Simulation summary

reaction Ru(EtCp)(dmpd)* → Ru(cyclo[C(CHCH3)CHCHCHCH])(dmpd)* + H* on Ru(0001) precovered with 1.3 dmpd per nm², 1.59 nm² cell, dmpd: 2,4-dimethylpentadienyl / r2SCAN+rVV10//rev-vdW-DF2 (remark: the same calculation in rev-vdW-DF2 missed its lab check on clean surfaces' barriers) / activation barrier relative to the adsorbed reactant: 0.50 eV
5-atom copper cluster on the (111) surface of silver, lowest form found, unreacted with the surface / RPBE (remark: the same calculation in r2SCAN+rVV10 missed its lab check) / cluster binding energy per atom vs. separated adatoms on the surface (positive = bound): 0.36 eV / dissociation energy for loss of one atom as an isolated adatom: 0.55 eV / E/atom above the bulk metal: 0.73 eV / cohesive energy per atom of the adsorbed cluster, including its bonding to the surface, vs. free atoms (positive = bound): 2.30 eV / fragmentation energy into adsorbed clusters of 3 and 2 atoms: 0.92 eV
Mo(110) (clean surface), C atom (bonded to 3 H and Al) of intact adsorbed AlMe2(OiPr), coverage 0.89 per nm² / r2SCAN+rVV10 (remark: at best metastable, as a reacted form is lower) / d_min(C–H): 1.09 Å / longest C-H bond distance: 1.10 Å / C-Al bond distance: 1.97 Å / height above the topmost non-hydrogen atom of the adsorbate-free surface: 3.9 Å
Al [No. 225], in tension along [100], other stresses relaxed / r2SCAN / transverse strain perpendicular to the loading direction and to [010] at 15% tensile strain: -3.0 % / transverse strain perpendicular to the loading direction and to [010] at 17.5% tensile strain: -3.3 %
low quartz (O₂Si), (V_O + Sn_Si) complex, net spin 0 μB at charge +2 and 1 μB at charge +1 / DD-r2SCAN (remark: it has rearranged away from the named sites; one charge is never the lowest (negative U); an unsure charge correction; such values missed their lab check) / lattice relaxation energy in charge state +2, starting from the relaxed structure of charge state +1: 2.24 eV / lattice relaxation energy in charge state +1, starting from the relaxed structure of charge state +2: 3.30 eV
2H-AlN, Mg_Al defect / DD-RSH-CAM / minimum Mg–N interatomic distance in charge state 0: 1.98 Å / Δr(Mg) from the lattice site, q = 0: 0.15 Å / minimum Mg–N interatomic distance in charge state -1: 2.02 Å / Δr(Mg) from the lattice site, q = -1: 0.01 Å
gas-phase dissociative ionization e⁻ + Ta(NtBu)(NEtMe) → Ta(NEtMe) + NtBu⁺ (rearranged) + 2 e⁻ / ωB97M-V//ωB97X-D3(BJ) (remark: not checked against measurements) / thermodynamic energy threshold E_thr at 0 K: 11.81 eV
wurtzite GaN alloyed with In at 8.33% of the cation sites, (0001) film at +2% biaxial strain, one quasi-random Ga44In4N48 cell / r2SCAN+rVV10 / average Bader charge of Ga: 1.66 e / average Bader charge of In: 1.58 e / average Bader charge of N: -1.65 e
bare W(110) slab, bis(ethylbenzene)molybdenum adsorbed on a full inhibitor layer of pyridine (bound by pyridine → C5H4N* + ½ H2; 4.7 per nm²), less one molecule per cell,, 1.48 nm² cell / r2SCAN+rVV10 (remark: not checked against measurements; a structure isn't fully relaxed) / molecular adsorption energy (negative if bound): -1.38 eV
amorphous InGaZnO₄ with 6.9 OH/nm², reaction Ru(tmm)(CO)3 → Ru(tmm)(CO)2* + CO (Ru(tmm)(CO)3 = tricarbonyl(trimethylenemethane)ruthenium) at a full inhibitor layer of (dimethylamino)trimethylsilane (bound by SiMe3(NMe2) + H* → SiC3H9* + C2H7N; 3.4 per nm²), less one molecule per cell,, 1.16 nm² cell, gas at 10 Pa / transition-state theory on optB88-vdW//r2SCAN+rVV10 (remark: not checked against measurements; from a constrained structure, not a true saddle; one patch of a glass that a learned potential made; the slab has a lower form; with estimated vibrations) / log10 of the site-normalised net rate (s⁻¹) at 150 °C, parallel reactions not considered: -21.0 / log10 of the site-normalised net rate (s⁻¹) at 250 °C, parallel reactions not considered: -17.1 / log10 of the site-normalised net rate (s⁻¹) at 350 °C, parallel reactions not considered: -14.4
CTa₂ [No. 164], vacancy-mediated nickel diffusion, on Ta's site, paired with a vacancy of Ta, rich limits set by the pure elements or spontaneous vacancies, ignoring other compounds / r2SCAN (remark: this method missed its lab check; diffusion in real samples may be far faster) / activation energy of diffusion with equilibrium vacancies, Ta-rich: 7.87 eV / activation energy of diffusion with equilibrium vacancies, C-rich: 6.77 eV
gas-phase dissociative ionization e⁻ + GaH(NEtMe) → Ga(NEtMe)⁺ + H + 2 e⁻ / ωB97M-V//ωB97X-D3(BJ) (remark: not checked against measurements) / thermodynamic energy threshold E_thr at 0 K: 8.55 eV
the reaction CH3CHC* → CH2CHC* + H* on hexagonal MoSi2(10-11) / non-spin-polarized r2SCAN+rVV10//rev-vdW-DF2 in VASP (remark: the same calculation in rev-vdW-DF2 missed its lab check; these minima needn't be the lowest) / forward E_b with the local minimum just ahead of the TS on the path as initial state: 1.439 eV / E_TS − E(local minimum just after the TS): 0.801 eV
regular Si-N bond near the interface of nitrided SiO2 on the polar faces of 4H-SiC, 0.3 Å into the amorphous SiO2 from interface 1, the Si face, (0001), of 4H-SiC against nitrided SiO2, total charge 0, reaction: Si-N + H2 → Si-H + H-N / r2SCAN (remark: one path at one site in one model; more than one step, with one saddle converged; only H's modes are counted, with one too many at the saddle; not checked against measurements) / vibrational zero-point term in the forward activation barrier for ¹H: 0.111 eV / ZPE correction to the forward barrier (D): 0.078 eV / change in reverse barrier height due to zero-point energy, H case: -0.031 eV / zero-point energy correction to the reverse barrier for deuterium: -0.022 eV / ZPE correction to the reaction energy (H): 0.142 eV / zero-point energy contribution to ΔE of reaction, with deuterium: 0.100 eV
CNH₂(a) → CNH(a) + H(a) on RhAl(110)-Al/Rh / RPBE//rev-vdW-DF2 (remark: not checked against measurements) / surface reaction energy ΔE, each adsorbate in its own cell: -0.14 eV
intrinsic SF on (111) in a disordered face-centred cubic Au₀.₉₁₇In₀.₀₈₃ alloy, without segregation / PBEsol on r2SCAN geometries (remark: the same calculation in r2SCAN missed its lab check) / stacking fault energy (SFE): -13.8 mJ/m²
an isolated pair of neutral Se and Re atoms, lowest electronic state found, relative to the separate atoms / scalar-relativistic MP2 (remark: not checked against measurements; lacks spin-orbit coupling, which matters here) / E_int at R = 1 Å: 200.4 eV / E_int at R = 1.1 Å: 126.8 eV / E_int at R = 1.2 Å: 80.45 eV / E_int at R = 1.3 Å: 50.83 eV / E_int at R = 1.4 Å: 30.85 eV / E_int at R = 1.5 Å: 17.93 eV
perovskite-type LaScO₃, stress-free, space group Pnma, pseudocubic axes a ≤ b ≤ c / PBEsol (remark: the same calculation in PBEsol on the r2SCAN+rVV10 structure missed its lab check) / electronic contribution to the permittivity along a: 4.97 / high-frequency dielectric constant along b: 5.13 / ε_∞ (E ∥ c): 5.13
cod adlayer on Rh(111), 1.01 nm² cell, cod: 1,5-cyclooctadiene / r2SCAN+rVV10//rev-vdW-DF2 (remark: not checked against measurements; a forced packing, past saturation; the slab's lower magnetic state isn't used) / E_ads per adsorbate at 4.0 nm⁻² (average, negative = bound): -1.38 eV
gaseous InH3(CO), name: carbonyltrihydridoindium / PBE0-D3(BJ)//ωB97X-D3(BJ) (remark: not checked against measurements) / vertical ionization energy: 10.09 eV / IE_ad (cation made up of loosely associated fragments): 9.14 eV / adiabatic EA: 0.78 eV / first VDE of the corresponding monoanion: 1.63 eV
an isolated pair of neutral Cr and Bi atoms, lowest electronic state found, relative to the separate atoms / scalar-relativistic PBE0 (remark: not checked against measurements) / E_int at R = 0.3 Å: 10987.4 eV / E_int at R = 0.35 Å: 7284.7 eV / E_int at R = 0.4 Å: 4979.9 eV / E_int at R = 0.45 Å: 3529.2 eV / E_int at R = 0.5 Å: 2569.1 eV / E_int at R = 0.6 Å: 1407.1 eV
MgCl2(10-14), reaction Mg* + NMe3(g) → Mg(NMe3)* at a top Mg atom (originally bonded to 5 Cl), 1.56 nm² cell / rev-vdW-DF2//r2SCAN+rVV10 (remark: not checked against measurements) / ΔE of ligand uptake: -1.03 eV
surface step NbF₂* + H* ⟶ NbF* + HF* on NbSi₂(101̄2) terminated by Si / harmonic transition-state theory on RPBE//rev-vdW-DF2 (remark: the surface itself rearranges; the saddle is only one stage's, and another may be higher; DFT didn't follow the whole path; the saddle is mainly another motion than the bond's breaking) / log10 of the forward rate constant in site⁻¹ s⁻¹ at 200 °C and unit coverages: 0.5 / log10 of the forward rate constant in site⁻¹ s⁻¹ at 300 °C and unit coverages: 2.8 / log10 of the forward rate constant in site⁻¹ s⁻¹ at 400 °C and unit coverages: 4.4
Al₃Zr [No. 221], V_Zr defect / RPBE + dilute-defect thermodynamics (remark: not checked against measurements) / effective defect formation energy in the stoichiometric compound at low temperature: 0.51 eV